{"formula": "Ta₅Sn", "sg": "Cmmm", "xc": "r2SCAN", "net magnetic moment μ [μB per atom]": 0.00}
{"formula": "PrTiGe", "sg": "P4/nmm", "xc": "r2SCAN", "remark": "4f moments left out; the magnetic order is undecided", "net magnetic moment μ [μB per atom]": 0.00}
{"formula": "Hg3Al2Se6", "sg": "R3", "xc": "r2SCAN", "net magnetic moment μ [μB per atom]": 0.00}
{"formula": "Cu2CdSiTe2Se2", "sg": "C2", "xc": "r2SCAN", "net magnetic moment μ [μB per atom]": 0.00}
{"formula": "CaScSb", "sg": "P4/nmm", "xc": "r2SCAN", "remark": "the magnetic order is undecided", "net magnetic moment μ [μB per atom]": 0.00}
{"formula": "BaCdOSe", "sg": "Cmcm", "xc": "r2SCAN", "net magnetic moment μ [μB per atom]": 0.00}
{"formula": "La₃Rh₂", "sg": "R3̄", "xc": "r2SCAN", "remark": "the magnetic order is undecided", "net magnetic moment μ [μB per atom]": 0.04}
{"formula": "Al4V2O9", "sg": "P-3c1", "xc": "HSE06", "net magnetic moment μ [μB per atom]": 0.00}
{"formula": "AlSiP3", "sg": "Pnma", "xc": "r2SCAN", "net magnetic moment μ [μB per atom]": 0.00}
{"formula": "Mg3MnS4", "sg": "P-43m", "xc": "HSE06", "net magnetic moment μ [μB per atom]": 0.00}
{"formula": "AsTe₂", "sg": "C2/m", "xc": "rev-vdW-DF2", "net magnetic moment μ [μB per atom]": 0.00}
{"formula": "Sb₄Te₃Se₃", "sg": "Cm", "xc": "vdW-DF-cx", "net magnetic moment μ [μB per atom]": 0.00}
{"formula": "dichromium carbide (Cr₂C)", "sg": "Pbcn", "xc": "r2SCAN", "net magnetic moment μ [μB per atom]": 0.00}
{"formula": "LaMg₂Pd", "sg": "Cmcm", "xc": "r2SCAN", "net magnetic moment μ [μB per atom]": 0.00}
{"formula": "Bi₁₂SnO₂₀", "sg": "I23", "xc": "r2SCAN", "net magnetic moment μ [μB per atom]": 0.00}
{"formula": "In₂SnS", "sg": "I4̄2d", "xc": "r2SCAN+rVV10", "net magnetic moment μ [μB per atom]": 0.00}
{"formula": "Li₂Ni₃F₈", "sg": "C2/m", "xc": "r2SCAN+U", "remark": "the magnetic order is undecided", "net magnetic moment μ [μB per atom]": 0.46}
{"formula": "Y₂CuGe₄O₁₂", "sg": "P1̄", "xc": "r2SCAN+U", "remark": "the magnetic order is undecided", "net magnetic moment μ [μB per atom]": 0.05}